Task: estimate the PBEsol result for orthorhombic MoN2Ti [Pmm2].
Answer: density of states N(E) averaged over approximately E_F ± 0.4 eV 0.140 states/eV per atom

Task: estimate the PBE result for a (010) slab of monoclinic InN2Sc [C2/m] (4.9 Å film).
Answer: work function Φ 4.07 eV

Task: estimate the r²SCAN result for the (10-10) surface of CoCuSn2 [P-3m1] (6.9 Å film).
Answer: work function Φ 4.36 eV

Q: What does r²SCAN give for a (010) surface slab of ZrO2 (zirconium(IV) oxide) (about 8 Å thick, with W for the outermost Zr)?
A: The ionization potential (IP) is 5.87 eV.

Task: estimate the PBEsol result for a (11-20) slab of trigonal CdSeTe2Zn2 [P3m1] (4.3 Å film).
Answer: mean nearest-neighbour distance 2.501 Å, film thickness t from the outermost nuclear positions 3.010 Å and shortest interatomic distance 2.373 Å

Q: What does r2SCAN+rVV10 give for a (100) slab of monoclinic MoW4 [C2/m] (6.4 Å film)?
A: The calculated energy gap is 0.00 eV.

Q: What does PBE give for a (11-20) slab of rhombohedral CIn2Te [R3m] (8.0 Å film)?
A: The electron affinity (EA) is 4.23 eV.

Q: What does PBE give for a (010) slab of orthorhombic Hf4N5Zr [Immm] (4.5 Å film)?
A: The E_surf is 1.46 J/m^2.

Task: estimate the r2SCAN+rVV10 result for a (0001) slab of ilmenite-type lithium metaniobate (14.2 Å film).
Answer: E_surf 0.48 J/m^2

Q: What does HSE06 give for rhombohedral Cd2S3Se2Zn3 [R3m]?
A: The calculated lowest direct bandgap is 2.403 eV.

Q: What does PBEsol give for Lu3InAl4O12 [R3]?
A: The effective mass of electrons is 0.44 m_e.

Task: estimate the r2SCAN+rVV10 result for the (100) surface of MgZn4S5 [I-4] (17.1 Å film).
Answer: ionization potential (IP) 6.28 eV

Task: estimate the HSE03 result for a (11-20) surface slab of CdS (cadmium monosulfide) (about 8 Å thick, with Te for the outermost S).
Answer: electron affinity (EA) 3.64 eV

Q: What does PBE give for monoclinic Al2GaMg6O12Sc [Pm] (remark: doubtful: it includes the strain energy of another functional's geometry)?
A: The ΔE_mix vs. R3m Mg3AlGaO6 and R3m Mg3AlScO6 is 1.540 meV atom⁻¹.

Task: estimate the AM05 result for Sb substituting for Si (site 4 of 4) in Ta3NbSi4C8 [P3m1] (25% Sb).
Answer: density of states N(E) averaged over approximately E_F ± 0.4 eV 0.265 states/eV per atom

Task: estimate the PBEsol result for NiSi2 [Fm-3m].
Answer: density of states N(E) averaged over approximately E_F ± 0.2 eV 0.301 states/eV per atom and Fermi velocity averaged over the Fermi surface 6.803 10⁵ m/s